Computed values

Rh₃Pt (space group Cmmm, no. 65) by LDA → formation energy -0.01 eV per atom
SnBaN₂ (space group I4̄2d, no. 122) by PET-OMAD-S (machine-learned potential) → formation energy -0.38 eV per atom